Y3GaO (Pm-3m) / optB88-vdW / density of states within about 0.4 eV of the Fermi level: 0.590 states/eV per atom
Ta2WGe3Si3 (C2), neutral Ta vacancy, 27-atom cell / PBEsol / density of states within about 0.4 eV of the Fermi level: 0.307 states/eV per atom
HfMnAu₄ (P4/mmm) / PBEsol / density of states within about 0.4 eV of the Fermi level: 0.419 states/eV per atom / spin polarisation near the Fermi level: 18.06 % / largest spin moment on one atom: 3.981 μB
TaNb₂ (Cmmm), Hᵢ[0], 24-atom cell / HSE06 / density of states within about 0.4 eV of the Fermi level: 1.058 states/eV per atom
Mg3PdGa2Al3 (P31m), neutral Al vacancy, 27-atom cell / rMS-RPBEl / density of states within about 0.4 eV of the Fermi level: 0.368 states/eV per atom
Ca₂Ir₃Si (R3̄m) / PBEsol / density of states within about 0.4 eV of the Fermi level: 0.675 states/eV per atom
Ni₅Cu₄ (I4/mmm), v_Cu[0], 27-atom cell / r²SCAN / density of states within about 0.4 eV of the Fermi level: 0.969 states/eV per atom / spin polarisation near the Fermi level: -62.94 % / net spin moment of the cell: 8.778 μB / largest spin moment on one atom: 0.689 μB
BaRhSbF (P4/nmm) / vdW-DF3-opt1 / density of states within about 0.4 eV of the Fermi level: 0.465 states/eV per atom
Mg₆Sn₅Bi (Immm) / N12 / density of states within about 0.4 eV of the Fermi level: 0.448 states/eV per atom
D019 Ti₃Sn (P6₃/mmc), Li_Sn, 1 in 6 / HSEsol+SOC / density of states within about 0.4 eV of the Fermi level: 0.668 states/eV per atom
Ti₅TaAl₆ (Cmmm) / LDA / density of states within about 0.4 eV of the Fermi level: 0.816 states/eV per atom
Zr2PtNiGe4 (Pm) / PBEsol / density of states within about 0.4 eV of the Fermi level: 0.463 states/eV per atom
In₃AlAs₄ (R3̄m) / PBEsol / density of states within about 0.4 eV of the Fermi level: 0.460 states/eV per atom
Zr2Ni2Ag (P4/mbm), Cu substituting for Ni, 1 in 12 / HSEsol / density of states within about 0.4 eV of the Fermi level: 0.573 states/eV per atom
TaFeAs (Pnma), Sc_Ta, 1 in 8 / PBEsol / density of states within about 0.4 eV of the Fermi level: 0.613 states/eV per atom
Sc2HfIn3 (P4/mmm) / HSE06 / density of states within about 0.4 eV of the Fermi level: 0.614 states/eV per atom
Sc2RhGa8 (Cmmm), Y substituting for Sc, 1 in 6 / BEEF-vdW / density of states within about 0.4 eV of the Fermi level: 0.335 states/eV per atom
NbWMo2 (F-43m), Zr substituting for W, 1 in 8 / HSE06 / density of states within about 0.4 eV of the Fermi level: 0.463 states/eV per atom
Hf2ZrTiIr8Zn4 (Imm2) / r²SCAN / density of states within about 0.4 eV of the Fermi level: 0.331 states/eV per atom / energy of mixing from HfTiIr4Zn2 and HfZrIr4Zn2 in the I-4m2 structure: 3.463 meV/atom
CaLaBi₆ (P4/mmm), v_Bi[0] (next to 8 Bi, 2 Ca and 2 La), 32-atom cell / PBEsol (remark: doubtful) / density of states within about 0.4 eV of the Fermi level: 0.585 states/eV per atom
V₃Al (Pm3̄n) / HSE06 / density of states within about 0.4 eV of the Fermi level: 0.700 states/eV per atom / spin polarisation near the Fermi level: -43.56 % / largest spin moment on one atom: 0.551 μB
CrB-type ScSi (Cmcm), Ca_Sc, 1 in 14 / r²SCAN / density of states within about 0.4 eV of the Fermi level: 0.487 states/eV per atom
Fe₃Al₂Si (P3̄m1), Ru_Fe (8-fold site), 1 in 27 / PBEsol / density of states within about 0.4 eV of the Fermi level: 0.903 states/eV per atom / spin polarisation near the Fermi level: -29.26 % / net spin moment of the cell: 8.266 μB / largest spin moment on one atom: 0.451 μB
HfRh₃Ge₂ (P6₃/mmc) / HISS / density of states within about 0.4 eV of the Fermi level: 0.198 states/eV per atom
V₄NiGaC₂ (P6̄m2), Si_Ga, 1 in 4 / r²SCAN / density of states within about 0.4 eV of the Fermi level: 0.595 states/eV per atom
Ti₄AuZn (P4/mmm) / rVV10 / density of states within about 0.4 eV of the Fermi level: 0.817 states/eV per atom
BaMgAl₃ (I4̄m2) / MS-B86bl / density of states within about 0.4 eV of the Fermi level: 0.341 states/eV per atom
Pd₆AuCu₂Sn₃ (Pmmm), Ga_Cu, 25% Ga / LDA / density of states within about 0.4 eV of the Fermi level: 0.435 states/eV per atom
Y₆AsBi₃Sb₂ (C2) / PBEsol / density of states within about 0.4 eV of the Fermi level: 0.181 states/eV per atom / energy of mixing from Y6AsSb5 and Y6AsBi5 in the C2/m structure: 0.975 meV/atom
InGa₂ (Fd3̄m), Pb_In, 1 in 8 / HSE06 (remark: doubtful) / density of states within about 0.4 eV of the Fermi level: 0.440 states/eV per atom
HfAu4Zn3 (Cmmm) / PBEsol / density of states within about 0.4 eV of the Fermi level: 0.389 states/eV per atom
Zr₅TaGe₄ (P4/m) / LAK / density of states within about 0.4 eV of the Fermi level: 0.580 states/eV per atom